Calculations on TaTeS (P-3m1) with r²SCAN+D4 yield an energy per unit area required to peel a layer from the bulk of 18.5 meV/Å² and a non-dispersion part of the exfoliation energy of 5.1 meV/Å².
Calculations on yttrium tritelluride (No. 63) with r²SCAN+rVV10 yield an energy per unit area required to peel a layer from the bulk of 23.49 meV/Å².
Calculations on 1T-zirconium diselenide (No. 164) with r²SCAN+rVV10 yield an energy per unit area required to peel a layer from the bulk of 19.1 meV/Å² and a non-dispersion part of the exfoliation energy of 4.41 meV/Å².
With r²SCAN+D4, we obtain for Zr2Se3S3 (Pm) an energy per unit area required to peel a layer from the bulk of 15.2 meV/Å², an isolated-layer ionization energy IE (work function if metallic) of 5.574 eV, a net sheet magnetisation of a free-standing layer of 0 μB per nm², a calculated offset of the lowest direct gap above the band gap Eg in a free-standing single layer of 0.00 eV and a calculated bandgap difference ΔEg (isolated layer minus bulk crystal) of 0.08 eV.
Calculations on Au3F8 (No. 14) with r²SCAN+rVV10 yield an energy per unit area required to peel a layer from the bulk of 26.1 meV/Å² and a non-dispersion part of the exfoliation energy of 12.6 meV/Å².
With r²SCAN+rVV10, we obtain for Ta2Te3 (No. 12) an energy per unit area required to peel a layer from the bulk of 21.3 meV/Å² and a non-dispersion part of the exfoliation energy of 5.05 meV/Å².
Calculations on VS3 (P21/m) with r²SCAN+rVV10 yield an energy per unit area required to peel a layer from the bulk of 22.1 meV/Å² and a non-dispersion part of the exfoliation energy of 4.5 meV/Å².
With r²SCAN+rVV10, we obtain for AgCrP2Se6 (No. 5) an energy per unit area required to peel a layer from the bulk of 16.9 meV/Å².
Calculations on CuVO(SeO3)2 (No. 14) with r²SCAN+U+rVV10 yield an energy per unit area required to peel a layer from the bulk of 22.8 meV/Å².
Calculations on EuI3 (Cmcm) with r²SCAN+rVV10 yield an energy per unit area required to peel a layer from the bulk of 14.6 meV/Å² and a non-dispersion part of the exfoliation energy of 2.81 meV/Å².
Calculations on MnSi2Se4 (No. 166) with r²SCAN+rVV10 yield an energy per unit area required to peel a layer from the bulk of 20.6 meV/Å² and a non-dispersion part of the exfoliation energy of 4.18 meV/Å².
Calculations on AlGeTe (No. 166) with r²SCAN+D4 yield an energy per unit area required to peel a layer from the bulk of 12.1 meV/Å².
With r²SCAN+D4, we obtain for As2Te2S (No. 166) an energy per unit area required to peel a layer from the bulk of 17.2 meV/Å² and a non-dispersion part of the exfoliation energy of 5.47 meV/Å².
With r²SCAN+rVV10, we obtain for UGeTe4 (Cmc21) an energy per unit area required to peel a layer from the bulk of 26.3 meV/Å² and a non-dispersion part of the exfoliation energy of 10.43 meV/Å².
With r²SCAN+rVV10, we obtain for alpha-germanium monosulfide an energy per unit area required to peel a layer from the bulk of 29.7 meV/Å², an isolated-layer ionization energy IE (work function if metallic) of 5.33 eV, a net sheet magnetisation of a free-standing layer of 0 μB per nm², a calculated offset of the lowest direct gap above the band gap Eg in a free-standing single layer of 0.00 eV and a calculated bandgap difference ΔEg (isolated layer minus bulk crystal) of 0.68 eV.
With r²SCAN+D4, we obtain for Sb3S2 (No. 12) an energy per unit area required to peel a layer from the bulk of 25.3 meV/Å².
With r²SCAN+D4, we obtain for melonite (nickel ditelluride) an energy per unit area required to peel a layer from the bulk of 33.2 meV/Å² and a non-dispersion part of the exfoliation energy of 16.53 meV/Å².
Calculations on MnGe2Se4 (No. 166) with r²SCAN+rVV10 yield an energy per unit area required to peel a layer from the bulk of 21.16 meV/Å².
With r²SCAN+rVV10, we obtain for BiSb3Te6 (R-3m) an energy per unit area required to peel a layer from the bulk of 20.0 meV/Å² and a non-dispersion part of the exfoliation energy of 5.33 meV/Å².
With r²SCAN+rVV10, we obtain for aluminum monoselenide (No. 194) an energy per unit area required to peel a layer from the bulk of 14.4 meV/Å² and a non-dispersion part of the exfoliation energy of 2.53 meV/Å².
Calculations on Tl2CdCl8 (No. 12) (orbitals: Cd Cl Tl) with r²SCAN+rVV10 yield an energy per unit area required to peel a layer from the bulk of 11.2 meV/Å², a Cd s-orbital character of the VBM in the freestanding monolayer of 0.00 %, a contribution of cadmium d orbitals to the top of the valence band of an isolated single layer of 3 %, a Cl s-orbital character of the VBM in the freestanding monolayer of 0.00 %, a Cl p contribution to the monolayer valence band maximum of 97 % and a Tl s-orbital character of the VBM in the freestanding monolayer of 0.00 %.
With r²SCAN+rVV10, we obtain for GdSI (No. 59) an energy per unit area required to peel a layer from the bulk of 11.6 meV/Å².
With r²SCAN+rVV10, we obtain for GeNb3Te6 (No. 62) an energy per unit area required to peel a layer from the bulk of 22.84 meV/Å².
With r²SCAN+D4, we obtain for Nb4Rh2Te13 (C2/m) an energy per unit area required to peel a layer from the bulk of 17.9 meV/Å² and a non-dispersion part of the exfoliation energy of 5.24 meV/Å².
Calculations on ScIn2Se4 (R-3m) with optB86b-vdW yield an energy per unit area required to peel a layer from the bulk of 23.0 meV/Å².
With r²SCAN+rVV10, we obtain for 2H-NbS2 (P63/mmc) an energy per unit area required to peel a layer from the bulk of 22.9 meV/Å² and a non-dispersion part of the exfoliation energy of 4.7 meV/Å².
With r²SCAN+rVV10, we obtain for Bi2OTe2 (No. 129) an energy per unit area required to peel a layer from the bulk of 27.4 meV/Å², an isolated-layer ionization energy IE (work function if metallic) of 5.126 eV, a net sheet magnetisation of a free-standing layer of 0 μB per nm², a calculated offset of the lowest direct gap above the band gap Eg in a free-standing single layer of 0.47 eV and a calculated bandgap difference ΔEg (isolated layer minus bulk crystal) of 0.02 eV.
Calculations on 1T-hafnium ditelluride (No. 164) with r²SCAN+rVV10 yield an energy per unit area required to peel a layer from the bulk of 20.1 meV/Å².
With optB86b-vdW, we obtain for zirconium molybdate (No. 164) an energy per unit area required to peel a layer from the bulk of 28.8 meV/Å².
With rev-vdW-DF2, we obtain for 1T-platinum disulfide (No. 164) an energy per unit area required to peel a layer from the bulk of 23.19 meV/Å².
Calculations on TaS5 (P21/m) with r²SCAN+D4 yield an energy per unit area required to peel a layer from the bulk of 14.8 meV/Å².
Calculations on ZrGeTe4 (No. 36) with r²SCAN+D4 yield an energy per unit area required to peel a layer from the bulk of 18.2 meV/Å².